Simulation summary

Task: estimate the r2SCAN+U+rVV10 result for Rb2WCl6 (C2/m).
Answer: second-order elastic constant C44 4.8 GPa, second-order elastic constant C55 3.6 GPa, second-order elastic constant C66 10.6 GPa, second-order elastic constant C15 -5.8 GPa, second-order elastic constant C25 5.4 GPa and second-order elastic constant C35 0.1 GPa

Q: What does DFT-r2SCAN give for SrLaGa4 (P6/mmm)?
A: The interband contribution to ε2 at 3 eV is 15 and the interband contribution to ε2 at 5 eV is 7.9.

Task: estimate the r2SCAN shifted to the HSE06 gap result for GaAsO4 (Cmcm).
Answer: n∞ 1.83, high-frequency dielectric constant 3.35, real refractive index (589 nm) 1.85, long-wavelength birefringence 0.040, Δn at 589 nm 0.037 and constringence 46

Q: What does DFT-r2SCAN give for Ca2TeO5 (C2/c)?
A: The E(VB) − E(VB−1) is 0.00 eV.

Q: What does DFT-r2SCAN give for Mg3Pd12In (P4/mmm)?
A: The interband contribution to ε2 at 0.5 eV is 108, the interband contribution to ε2 at 0.75 eV is 54, the interband contribution to ε2 at 1 eV is 25, the interband contribution to ε2 at 1.25 eV is 17, the interband contribution to ε2 at 1.5 eV is 18 and the interband contribution to ε2 at 2 eV is 18.

Task: estimate the DFT-r2SCAN result for YVFe2 (P4/mmm).
Answer: yttrium site moment -0.32 μB, vanadium site moment -1.54 μB and iron site moment 2.62 μB

Q: What does r2SCAN+rVV10 give for RbLiBeBr4 (P21/m)?
A: The E_above_hull is 21 meV/atom, the cohesive energy (E_coh) is 3.32 eV per atom and the density ρ is 3.70 g/cm^3.

Q: What does DFT-r2SCAN give for Sc2Pd2Ag (C2/c)?
A: The main component Vzz of the EFG tensor at Sc is 0.94 ×10²¹ V/m², the scandium electric field gradient (EFG) asymmetry parameter is 0.93, the modulus of the scandium nuclear quadrupole coupling e²Qq/h is 4.99 MHz, the maximum scandium nuclear quadrupole resonance (NQR) frequency is 0.970 MHz, the main component Vzz of the EFG tensor at Pd is 11.4 ×10²¹ V/m² and the palladium electric field gradient (EFG) asymmetry parameter is 0.77.